Simulation summary

a-Al2O3 (7.2 OH/nm²), F atom (bonded to Si; F-Si 1.63 Å) of intact adsorbed SiF4, at a coverage of 0.90/nm² | PBEsol ΔSCF on r2SCAN+rVV10 geometries (remark: its lab check passed, but had no case like this; one small patch, and a learned potential made the glass; the surface is metastable, as it has a lower form; a bond of the surface opens) | F 1s binding energy (referenced to the vacuum level of the adsorbate-free surface, calibrated to one measured line): 691.19 eV
PSG with a cation fraction P/(P + Si) of 1/9 (model Si32P4O74), reaction Si-O + HF → Si-F + H-O of one molecule with one Si-O bond, breaking one 1.62 Å bond, chosen for its low saddle-point energy, between an attacked Si with 4 O ligands and a leaving O linking 2 Si at an angle of 132° | r2SCAN on r2SCAN+rVV10 geometries (remark: not checked against measurements; the glass is a bond-switching model) | E(pre-reaction complex) − E(empty glass) − E(free molecule): -0.50 eV
N1 Zr1 [Fm-3m, #225], freestanding (100) thin film (t = 0.92 nm), number of atomic layers N = 4 | RPBE on rescaled r2SCAN geometries (remark: this method missed its lab check on elements' work functions) | WF: 1.97 eV
NH2-terminated α-cristobalite SiO2(101) (4.9 NH2/nm²), reaction N-H* + RuO4 → N-RuO3(OH)*, lateral cell area: 1.63 nm² | rev-vdW-DF2//r2SCAN+rVV10 (remark: r2SCAN+rVV10 missed its lab check on barriers; the slab has a lower form; the surface is metastable, as it has a lower form) | activation barrier from the adsorbed state: 1.32 eV | ΔE‡ relative to the separated reactants: 0.99 eV
interstitial nitrogen at the commensurate interface between tetragonal-phase WSi2(110) and silicon-terminated 3C-SiC(111), one solute per 0.71 nm² of interface, lattice-matched at 4:9 surface cells with a 0.2° twist, mismatch strain of -1.7% and -2.5% taken up by SiC | DFT (r2SCAN) (remark: this method missed its lab check; an idealized interface, with no sites tried inside the SiC) | Rice-Wang change in cleavage work per impurity atom (negative when embrittling), impurity left on the WSi2 side of the cleaved interface: -0.50 eV | segregation-induced change in W_sep per unit area (solute staying on the WSi2 fracture surface): -0.11 J/m^2
layered hexagonal Al0.83Sc0.17N doped with 12.5 cat% Y, held flat, zero external stress, random alloy modelled by one Al34Sc8Y6N48 SQS | r2SCAN+rVV10 | effective coordination number of nitrogen: 4.3 | average first-shell bond length of N: 2.013 Å
wurtzite GaN with Er on 33.3% of the cation sites, stress-free, one quasi-random Ga32Er16N48 cell, lowest unconstrained path found for polarization reversal in 48 formula units | r2SCAN+rVV10 (remark: 4f levels left out) | V/N_cation at the transition state: 26.76 Å^3 | transition-state c/a ratio: 1.599 | calculated energy band gap (at the transition state): 1.90 eV
the aqueous cleavage of the Si-C bond of Si(OH)3-C≡CH (a cluster model of a low-k film, as made or after a plasma) by OH⁻, 3 further explicit waters, etchant at 1 mol/L, associative path | r2SCAN-D4/SMD//B3LYP-D4 (remark: this method missed its lab check) | maximum Gibbs energy rise from the reactants or any minimum to a later transition state at 25 °C: 60.8 kJ mol⁻¹ | log10 of the reaction rate per bond in 1/s from the Eyring equation at 25 °C with 1 M etchant: 2.1